{"compound": "TaNb2Te6H3", "space_group": "Cm", "method": "r2SCAN+D3(BJ)+SOC", "formation enthalpy [eV/atom]": -0.52}
{"compound": "Mg3Zn2O5", "space_group": "R-3m", "method": "HSE06", "formation enthalpy [eV/atom]": -2.24}